Formula  Space group  Theory  Formation energy from the elements [eV atom⁻¹]
Na5BaPbBi  R3m  r2SCAN+rVV10  -0.43
tetragonal Sr$_8$H$_8$I$_5$Br$_3$  #99  r2SCAN+rVV10  -1.48